Formula & System & Theory & Remark & Isotropic component of the ¹⁷O hyperfine tensor [MHz] & ¹⁷O hyperfine tensor eigenvalue closest to zero [MHz] & ¹⁷O hyperfine coupling A$_{yy}$ (intermediate-magnitude principal value) [MHz] & ¹⁷O hyperfine coupling A$_{zz}$ (largest-magnitude principal value) [MHz] \\
\hline
a-InGaZnO$_{4}$ & O atom (neighbours Ga at 2.04 Å (which has 5 O), In at 2.12 Å (6 O), In at 2.13 Å (5 O), In at 2.49 Å (5 O); 2.61 Å from the defect) at an O vacancy (charge +1; the missing O was bonded to 3 In and 1 Zn; nearest metals In at 2.1 Å, In at 2.3 Å, In at 2.4 Å, Zn at 2.4 Å and Zn at 3.0 Å) & HSE06 on r2SCAN geometries & not checked against measurements; a learned potential made the glass; it may ionize in a larger cell; this form is never the stable one in HSE06 & -100 & -92.0 & -93.0 & -114 \\